SrCaAg2Cu2Si4 in C222 was studied in LAK (remark: doubtful: it includes the strain energy of another functional's geometry), where its energy of mixing from SrAgCuSi2 and CaAgCuSi2 in the I-4m2 structure equals 5.845 meV/atom.